At the r2SCAN+rVV10 level, Ir_4 supported on α-cristobalite SiO2(101) with Si-CH3 groups at a coverage of 4.9 nm⁻² (unreacted with the surface) (remark: this method missed its lab check; rests on an intact structure that is metastable against reacting with the surface) shows an energy of the heaped or upright form less the flat-lying form of -1.59 eV.